Computed values

| Formula | Case | Theory | Remark | Lower limit of log10 of the uptake rate on Cu(111) over that on SiOCH (150 °C) | Lower limit of log10 of the uptake rate on Cu(111) over that on SiOCH (250 °C) | Lower limit of log10 of the uptake rate on Cu(111) over that on SiOCH (350 °C) | Upper limit of log10 of the uptake rate on Cu(111) over that on SiOCH (150 °C) | Upper limit of log10 of the uptake rate on Cu(111) over that on SiOCH (250 °C) | Upper limit of log10 of the uptake rate on Cu(111) over that on SiOCH (350 °C) |
|---|---|---|---|---|---|---|---|---|---|
| bare Cu(111) versus methylated amorphous SiO2 (a model of SiOCH), with 2.8 Si-CH3 and 1.4 OH per nm² | initial uptake of tricarbonyl(1,3-cyclohexadiene)ruthenium after the inhibitor bis(dimethylamino)dimethylsilane (100 Pa; a layer with a one-molecule gap in each cell wherever it stays, which leaves SiOCH with none), precursor at 10 Pa | transition-state theory on rev-vdW-DF2//r²SCAN+rVV10 (no better than guessing on published processes) | this method missed its lab check on sticking probabilities; first steps on ideal surfaces, not a film's selectivity; one patch of a glass that a learned potential made; the limits are for a further step that takes 1 s or no time; the slab may have a lower form; this approach missed its lab check on selectivity | 12.0 | 7.8 | 4.9 | 17.6 | 15.2 | 13.3 |